Calculations on Ni23B6 (Fm-3m) with GGA-PBEsol yield a formation energy per atom of -0.22 eV atom⁻¹.